Computed values

Calculations on a supported Ta3 cluster on low-cristobalite SiO2(101) covered with OSiMe3 at 2.4 groups/nm² and OH at 2.4 groups/nm² with r2SCAN+rVV10 (remark: this method missed its lab check; reactions weren't searched for, so a lower one may exist) yield an energy difference E(surface bonds broken) − E(lowest intact form) of -4.62 eV.
With r2SCAN+rVV10, we obtain for a 2-atom Pt cluster on W(110), with half a layer of O in threefold hollows (2×1) (remark: this method missed its lab check; reactions weren't searched for, so a lower one may exist) an energy difference E(surface bonds broken) − E(lowest intact form) of -0.23 eV.
With r2SCAN+rVV10, we obtain for Nb6 cluster on Al(111) (remark: this method missed its lab check; reactions weren't searched for, so a lower one may exist) an energy difference E(surface bonds broken) − E(lowest intact form) of -3.92 eV.
Calculations on a 3-atom Nb cluster on bare β-Si3N4(0001) with r2SCAN+rVV10 (remark: the surface is metastable, as it has a lower form; this method missed its lab check; reactions weren't searched for, so a lower one may exist) yield an energy difference E(surface bonds broken) − E(lowest intact form) of 0.06 eV.
With r2SCAN+rVV10, we obtain for Ir_2 on NH-terminated TiN(111), NH filling every site of the next N layer (remark: an idealized termination; this method missed its lab check; reactions weren't searched for, so a lower one may exist) an energy difference E(surface bonds broken) − E(lowest intact form) of -2.83 eV.
With r2SCAN+rVV10, we obtain for a 2-atom Re cluster on monolayer MoTe2 (remark: this method missed its lab check; reactions weren't searched for, so a lower one may exist) an energy difference E(surface bonds broken) − E(lowest intact form) of -5.95 eV.
Calculations on a 6-atom Ta cluster on monolayer MoSe2 with r2SCAN+rVV10 (remark: this method missed its lab check; reactions weren't searched for, so a lower one may exist) yield an energy difference E(surface bonds broken) − E(lowest intact form) of -1.91 eV.
With r2SCAN+rVV10, we obtain for an adsorbed Re2 cluster on the basal plane of monolayer 1T-PtSe2 (remark: this method missed its lab check; reactions weren't searched for, so a lower one may exist) an energy difference E(surface bonds broken) − E(lowest intact form) of -4.67 eV.
Calculations on a 6-atom Sn cluster on Ru(0001) covered by a full monolayer of H in fcc hollow sites with r2SCAN+rVV10 (remark: this method missed its lab check; reactions weren't searched for, so a lower one may exist) yield an energy difference E(surface bonds broken) − E(lowest intact form) of -0.56 eV.